compound & symmetry & functional & elastic modulus C33 [GPa] & elastic modulus C44 [GPa] & isotropic Poisson ratio (VRH) & speed of sound (longitudinal, polycrystalline) [km/s] & S-wave velocity of the polycrystalline material [km/s] & elastic Debye temperature θ_D [K] \\
\hline
Rb2CaMgSb2 & P-4m2 & r2SCAN & 32.59 & 8.29 & 0.263 & 3.269 & 1.854 & 183.3 \\
Mo2W5 & R-3m & PBEsol & 485.4 & 155.7 & 0.297 & 5.463 & 2.938 & 390.8 \\
Zr6C & P-31m & HSE06 & 201.9 & 60.91 & 0.248 & 5.558 & 3.215 & 383.9 \\
LaPd6Pb & P4/mmm & PBEsol & 197.1 & 64.01 & 0.338 & 4.219 & 2.086 & 270.0 \\